DFT results

With r2SCAN+rVV10, we obtain for the etch step Br2(g) → Br (on 1 Ge) + Br (on 1 Si) (Br2 breaking its Br-Br bond) on bare Si0.5Ge0.5(100), with buckled dimers (p(2×2)) (1.22 nm² cell) (remark: one random arrangement of the alloy) a zero-point correction to the reaction energy (from the separated reactants to the product) of 0.04 eV.
With r2SCAN+rVV10, we obtain for the reaction SiHCl(g) → SiHCl* (addition to dangling bonds; one Si atom bonds to the bare site) at a bare Si atom at a step's edge on otherwise hydrogen-terminated 4H-SiC(000-1) surface with steps one bilayer high (co-adsorbed H on an adjacent Si, slab supercell with 2.62 nm² surface area per side) a zero-point correction to the reaction energy (from the separated reactants to the product) of 0.08 eV.
Calculations on the etch step (*Si)Si(OH)3 + H2O2(g) → *Si(OH) + Si(OH)4(g) (H2O2 breaking the last Si-Si back bond; once the site has reacted with 2 H2O) on (111)-oriented silicon in which every top surface atom carries one H atom (in-plane cell area of 1.15 nm²) with r2SCAN+rVV10 (remark: may include the relief of strain in an etched pit) yield a zero-point correction to the reaction energy (from the separated reactants to the separated products) of 0.02 eV.
Calculations on the reaction La-O + HF → La-F + H-O of one molecule with one La-O bond in amorphous La2Si2O7 (at one 2.36 Å bond picked for a low transition state and for a low product, with the attacked La bonded to 7 O, and the leaving O to 3 La at angles of 109° and 110° to the bond) with r2SCAN+rVV10 (remark: a learned potential made the glass; other bonds change too; the molecule falls apart with no barrier; the attacked bond doesn't fully break) yield a zero-point correction to the reaction energy (from the free gas and the empty glass) of 0.08 eV.
Calculations on the reaction O-H* + O-ZnEt* → (O)2Zn* + C2H6 (later ligand exchange; following O-H* + ZnEt2 → O-ZnEt* + C2H6; the grafted Zn is bonded to one O and one OH of the surface) on hydroxylated wurtzite ZnO(0001) (5.6 bridging OH nm⁻²) (surface supercell of 1.08 nm²) with r2SCAN+rVV10 (remark: may be largely strain; the polar slab has an unscreened field) yield a zero-point correction to the reaction energy (to the separated products) of 0.00 eV.
Calculations on the reaction Si-C + H2O → Si-OH + H-C of one molecule with one Si-C bond in amorphous SiBCN with 8% H (modelled as Si28B24N54C8H10) (at one 1.97 Å bond picked for a low product, with the attacked Si bonded to 3 N and 1 C, and the leaving C to 4 Si at angles of 94°, 115° and 116° to the bond) with r2SCAN+rVV10 (remark: the glass is a bond-switching model; other bonds change too; this glass's gap and easiest reactions may be those of defects; the molecule splits at another bond first) yield a zero-point correction to the reaction energy (from the free gas and the empty glass) of 0.14 eV.
With r2SCAN+rVV10, we obtain for the reaction Ti-O + H2 → Ti-H + H-O of one molecule with one Ti-O bond in amorphous-phase TiO2 (one bond selected for low ETS, r = 1.83 Å, CN(attacked Ti) = 6 O, CN(leaving O) = 2 Ti, θ(Ti–O–Ti) = 146°) (remark: a learned potential made the glass; other bonds change too; reducing the cations instead may be far more favourable; the attacked bond doesn't fully break) a zero-point correction to the reaction energy (from the free gas and the empty glass) of 0.24 eV.
Calculations on the etch step (*N)HfF3 + HF(g) → *NH + HfF4(g) (HF breaking the last Hf-N back bond; once the site has reacted with 2 HF; Hf in place of the reacting Si atom; the site also has a dative bond to *NH2) on β-Si3N4(0001) surface with 6.0 NH2 groups and 6.0 NH groups per nm² (in-plane cell area of 1.50 nm²) with r2SCAN+rVV10 yield a zero-point correction to the reaction energy (from the separated reactants to the separated products) of 0.05 eV.
Calculations on the reaction AlMe2* → AlMe* + Me* (further dissociation; following AlMe3 → AlMe2* + Me*; the grafted Al is bonded to three Ru of the surface) on clean Ru(0001) (surface supercell of 1.01 nm²) with r2SCAN+rVV10 (remark: a ligand had already left the adsorbed group, unlike in the equation; other bonds change too; the starting fragment isn't quite the equation's; the surface rearranged as it relaxed) yield a zero-point correction to the reaction energy of -0.06 eV.
With r2SCAN+rVV10, we obtain for the etch step *PtCl + *Cl → PtCl2(g) (the Pt is an adatom, and takes Cl from the terrace) on Pt(111) with 5.6 Cl per nm² on its terrace (1.07 nm² cell) (remark: its electronic state is in doubt; the open-shell product is less sure) a zero-point correction to the reaction energy (to the separated products) of -0.02 eV.
Calculations on the reaction O-H* + O-MoO2Cl* → (O)2MoO2* + HCl (later ligand exchange; following O-H* + MoO2Cl2 → O-MoO2Cl* + HCl; the grafted Mo is bonded to two O and one OH of the surface) on hydroxylated m-HfO2(001) (7.6 bridging OH nm⁻²) (surface supercell of 1.06 nm²) with r2SCAN+rVV10 yield a zero-point correction to the reaction energy (to the separated products) of -0.15 eV.
Calculations on the reaction O-H* + O-Zr(NMe2)3* → (O)2Zr(NMe2)2* + HNMe2 (later ligand exchange; following O-H* + Zr(NMe2)4 → O-Zr(NMe2)3* + HNMe2; the grafted Zr is bonded to two O of the surface) on hydroxylated m-ZrO2(-111) (4.5 bridging OH nm⁻²) (surface supercell of 1.33 nm²) with r2SCAN+rVV10 (remark: other bonds change too) yield a zero-point correction to the reaction energy (to the separated products) of -0.03 eV.
Calculations on the etch step CCl4(g) → CCl3 (on 4 Cu) + Cl (on 4 Cu), where the CCl3 is held only through its Cl, with no bond from its C to the surface (CCl4 breaking its C-Cl bond) on clean Cu(100) (cell area 1.01 nm²) with r2SCAN+rVV10 (remark: a far lower form of the product probably exists) yield a zero-point correction to the reaction energy (from the separated reactants to the product) of -0.08 eV.
Calculations on the reaction O-H* + O-AlCl2* → (O)2AlCl* + HCl (later ligand exchange; following O-H* + AlCl3 → O-AlCl2* + HCl; the grafted Al is bonded to one O and two OH of the surface) on hydroxylated α-Al2O3(0001) surface (15.3 bridging OH nm⁻²) (surface supercell of 1.37 nm²) with r2SCAN+rVV10 yield a zero-point correction to the reaction energy (to the separated products) of -0.15 eV.
Calculations on the reaction Cl* + H* → HCl(g) (recombinative desorption) at two bonded surface atoms (Al-Cl and N-H) on otherwise clean (10-10)-oriented AlN surface (surface supercell of 1.23 nm²) with r2SCAN+rVV10 yield a zero-point correction to the reaction energy (to the separated products) of -0.16 eV.
With r2SCAN+rVV10, we obtain for the etch step *AlH2 + *H → AlH3(g) (the Al is an adatom, and takes H from the terrace) on Al(111) with its terrace covered by 3.6 H per nm² (cell area 1.10 nm²) a zero-point correction to the reaction energy (to the separated products) of -0.02 eV.
Calculations on the etch step *GaF2 + HF(g) → *GaF2-F + H (on 1 O) (HF splitting its H-F bond; once the site has reacted with 2 HF) on bare amorphous InGaZnO4 (1.16 nm² cell) with r2SCAN+rVV10 (remark: a surface atom is also pulled from its site; one patch of a glass that a learned potential made; other bonds change too; the product isn't quite the equation's) yield a zero-point correction to the reaction energy (from the separated reactants to the product) of 0.11 eV.
With r2SCAN+rVV10, we obtain for the reaction Si-C + NH3 → Si-NH2 + H-C of one molecule with one Si-C bond in a-SiCN:H with 21 at.% H (modeled as Si46N32C26H28) (at a 1.91 Å scissile bond chosen as representative, where the attacked silicon has 2 N and 2 C ligands and the leaving carbon binds 4 Si, its other bonds at 98°, 118° and 137° to this one) (remark: the glass is a bond-switching model; other bonds change too; this glass's gap and easiest reactions may be those of defects) a zero-point correction to the reaction energy (from the free gas and the empty glass) of 0.17 eV.
With r2SCAN+rVV10, we obtain for the ligand transfer F* + AlCl3 → Cl* + AlFCl2, which hands Cl to a top Al atom (originally bonded to 5 F) on fivefold-coordinated site on the α-AlF3 (01-12) surface (cell area 1.92 nm²) (remark: the ligand ends on another atom) a zero-point correction to the reaction energy (from the separated reactants to the separated products) of -0.01 eV.
Calculations on the etch step Cl2(g) → 2 Cl (each on 1 Ge) (Cl2 breaking its Cl-Cl bond) on bare Ge(100), with buckled dimers (p(2×2)) (1.28 nm² cell) with r2SCAN+rVV10 yield a zero-point correction to the reaction energy (from the separated reactants to the product) of 0.03 eV.
With r2SCAN+rVV10, we obtain for the etch step HBr(g) → Br (on 3 Ir) + H (on 1 Ir) (HBr breaking its H-Br bond) on clean Ir(111) (cell area 1.02 nm²) a zero-point correction to the reaction energy (from the separated reactants to the product) of 0.04 eV.
Calculations on the reaction P (second layer) + Ge (top layer) → P (top layer) + Ge (second layer) (direct exchange between the top two layers; the two bonded atoms swap places directly, with no adatom or vacancy to help) on clean Ge(001)-(2×1) (surface supercell of 2.56 nm²) with r2SCAN+rVV10 yield a zero-point correction to the reaction energy of 0.01 eV.
Calculations on the reaction Si-O + H2O → Si-OH + H-O of one molecule with one Si-O bond in amorphous-phase Si4O5N2 (attack at the Si of one SiO3N1 unit, 1.62 Å bond taken as typical, leaving O shared by 2 Si with a bridging angle of 124°) with r2SCAN+rVV10 (remark: a learned potential made the glass; the attacked bond doesn't fully break) yield a zero-point correction to the reaction energy (from the free gas and the empty glass) of 0.12 eV.
With r2SCAN+rVV10, we obtain for the reaction O-Hf(NEtMe)3* → O-Hf(NEtMe)(NMeCHMe)* + HNEtMe (hydrogen transfer between ligands; following O-H* + Hf(NEtMe)4 → O-Hf(NEtMe)3* + HNEtMe; the grafted Hf is bonded to one O and one OH of the surface) on alpha-cristobalite SiO2 (101) surface, single silanol coverage 4.9 /nm² (surface supercell of 1.63 nm²) (remark: other bonds change too) a zero-point correction to the reaction energy (to the separated products) of 0.03 eV.